Simulation summary

[r2SCAN meta-GGA] low-density amorphous InGaZnO4 (5.53 g/cm³), O atom (bonded to 1 In and 2 Ga; 2.93 Å from the defect) at an O vacancy (charge +2; the missing O was bonded to 3 In; nearest metals In at 2.3 Å, In at 2.4 Å, In at 3.0 Å, Ga at 3.5 Å and In at 3.6 Å) (remark: such values missed their lab check; a learned potential made the glass; includes a lasting rearrangement of the glass): quadrupole coupling C_Q of ¹⁷O = 4.68 MHz, field-gradient asymmetry η = 0.31